DFT (PBEsol) run on tetragonal Li₂BaSrCl₆ (P4/mmm) finished: heat of formation = -2.19 eV/atom
SCAN run on orthorhombic TiZr₄N₅ (Immm) (remark: doubtful: it includes the strain energy of another functional's geometry) finished: heat of formation = -1.96 eV/atom